DFT results

Calculations on tellurium on the antimony site (next to 3 Ga and 1 In) in InGa<sub>2</sub>PSb<sub>2</sub> (space group P3m1) (1 out of 8) with DFT (LDA) yield a DOS near E<sub>F</sub> (about ±0.4 eV) of 0.144 states/eV per atom.

With DFT (r2SCAN), we obtain for a neutral tantalum-on-niobium antisite in VTaNbC<sub>3</sub> (space group P3m1) (24-atom simulation cell) a DOS near E<sub>F</sub> (about ±0.4 eV) of 0.379 states/eV per atom.

With optB88-vdW, we obtain for zinc on the aluminum site in RuCuAl<sub>4</sub> (space group P4/mmm) (12.5% Zn doping) a DOS near E<sub>F</sub> (about ±0.4 eV) of 0.357 states/eV per atom.

Calculations on TaTi<sub>3</sub>Si<sub>3</sub>Ge (space group Pmm2) with DFT-PBE yield a DOS near E<sub>F</sub> (about ±0.4 eV) of 0.593 states/eV per atom.

With DFT-PBEsol, we obtain for Rh<sub>3</sub>Si<sub>2</sub> (space group P-3m1) a DOS near E<sub>F</sub> (about ±0.4 eV) of 0.263 states/eV per atom.

With DFT-PBEsol, we obtain for Cr<sub>3</sub>Si (trichromium silicide) (space group Fm-3m) a DOS near E<sub>F</sub> (about ±0.4 eV) of 0.958 states/eV per atom and a spin polarization near the Fermi level of -8.31 %.

Calculations on antimony on the selenium site (next to 3 Mo) in TaMoS<sub>2</sub>Se<sub>2</sub> (space group P3m1) (1 out of 8) with PBE+D3(BJ) (remark: doubtful) yield a DOS near E<sub>F</sub> (about ±0.4 eV) of 0.523 states/eV per atom.

Calculations on boron on the carbon site in Si<sub>2</sub>CGe (space group P-4m2) (12.5% B doping) with DFT (r2SCAN) yield a DOS near E<sub>F</sub> (about ±0.4 eV) of 0.168 states/eV per atom.